DFT results

formula  symmetry  system  method  remark  result
TiFeIrGa  F-43m  (110) surface plane, 4.2 Å thick film  PBEsol+DMFT  -  largest lasting moment of a d shell in the paramagnet 1.455 μB; largest instantaneous moment of a d shell 2.196 μB; mass enhancement of the quasiparticles 2.587
Ta₂MoN₃  P-62m  -  PBEsol+DMFT  -  largest lasting moment of a d shell in the paramagnet 0.427 μB; largest instantaneous moment of a d shell 1.791 μB
YFeIn₅  P4/mmm  -  PBEsol+DMFT  -  largest lasting moment of a d shell in the paramagnet 1.348 μB; largest instantaneous moment of a d shell 2.111 μB
Mn₂CoSn  F-43m  -  PBEsol+DMFT  -  largest lasting moment of a d shell in the paramagnet 3.095 μB; largest instantaneous moment of a d shell 3.346 μB
VCoPtPd  I-4m2  -  PBEsol+DMFT  -  largest lasting moment of a d shell in the paramagnet 0.540 μB; largest instantaneous moment of a d shell 1.935 μB; mass enhancement of the quasiparticles 1.614
Y₂Fe₃Al  P6₃/mmc  -  PBEsol+DMFT  -  largest lasting moment of a d shell in the paramagnet 1.204 μB; largest instantaneous moment of a d shell 2.106 μB
V3Se4  C2/m  (010) surface, 5.0 Å film  PBEsol+DMFT  not the ground state  largest lasting moment of a d shell in the paramagnet 2.243 μB; largest instantaneous moment of a d shell 2.605 μB
Sr3Zr2RuO9  P4/mmm  -  PBEsol+DMFT  -  largest lasting moment of a d shell in the paramagnet 1.501 μB; largest instantaneous moment of a d shell 1.964 μB
TiCo₃  I4/mmm  (100) surface plane, 3.6 Å thick film  PBEsol+DMFT  -  largest lasting moment of a d shell in the paramagnet 0.656 μB; largest instantaneous moment of a d shell 1.627 μB; mass enhancement of the quasiparticles 2.015
Sc4Co15NiAl4  R3m  -  PBEsol+DMFT  -  largest lasting moment of a d shell in the paramagnet 0.491 μB; largest instantaneous moment of a d shell 1.506 μB
FePt2  -  (10-10) film, about 13 Å thick, with Cr for the outermost Fe  PBEsol+DMFT  -  largest lasting moment of a d shell in the paramagnet 3.972 μB; largest instantaneous moment of a d shell 4.122 μB
Ti4CrCN4  R-3m  -  PBEsol+DMFT  -  largest lasting moment of a d shell in the paramagnet 1.957 μB; largest instantaneous moment of a d shell 2.469 μB
ScTiO  P4/nmm  -  PBEsol+DMFT  -  largest lasting moment of a d shell in the paramagnet 0.216 μB; largest instantaneous moment of a d shell 1.650 μB
MnBi₂S₄  I4₁/amd  Mn-site Ag (Ag_Mn), 1 out of 4  PBEsol+DMFT  -  largest lasting moment of a d shell in the paramagnet 4.657 μB; largest instantaneous moment of a d shell 4.696 μB
La₃Co₃Bi  P6₃/m  (0001) surface plane, 4.2 Å thick film  PBEsol+DMFT  -  largest lasting moment of a d shell in the paramagnet 0.184 μB; largest instantaneous moment of a d shell 1.373 μB
Ta₄Mo  -  (001) slab, ~8 Å thick ({100} of the parent cubic lattice)  PBEsol+DMFT  -  largest lasting moment of a d shell in the paramagnet 0.000 μB; largest instantaneous moment of a d shell 1.736 μB; mass enhancement of the quasiparticles 1.012
TiMn₃Co₄  Im-3m  -  PBEsol+DMFT  -  largest lasting moment of a d shell in the paramagnet 3.346 μB; largest instantaneous moment of a d shell 3.546 μB
PdFeOTe  P4/nmm  (101) surface, 7.0 Å film  PBEsol+DMFT  -  largest lasting moment of a d shell in the paramagnet 3.588 μB; largest instantaneous moment of a d shell 3.646 μB
delafossite PdCoO₂  -  Pd-site Pt (Pt_Pd), 14.3% Pt-doped  PBEsol+DMFT  -  largest lasting moment of a d shell in the paramagnet 0.078 μB; largest instantaneous moment of a d shell 1.033 μB
ScHfRhCo  F-43m  Rh-site Au (Au_Rh), 1 out of 8  PBEsol+DMFT  -  largest lasting moment of a d shell in the paramagnet 0.552 μB; largest instantaneous moment of a d shell 1.501 μB
MnFeCo₂Ni₄  P-4m2  -  PBEsol+DMFT  -  largest lasting moment of a d shell in the paramagnet 3.368 μB; largest instantaneous moment of a d shell 3.572 μB
Ta₂Pd  P4/nmm  -  PBEsol+DMFT  -  largest lasting moment of a d shell in the paramagnet 0.018 μB; largest instantaneous moment of a d shell 0.805 μB; mass enhancement of the quasiparticles 1.005
FeTa₂O₆  C2/m  (010) surface plane, 7.5 Å thick film  PBEsol+DMFT  -  largest lasting moment of a d shell in the paramagnet 3.870 μB; largest instantaneous moment of a d shell 3.889 μB
D022 NbAl₃  -  Al-site Fe (Fe_Al) (site 2 of 2), 1 out of 27  PBEsol+DMFT  -  largest lasting moment of a d shell in the paramagnet 2.324 μB; largest instantaneous moment of a d shell 2.580 μB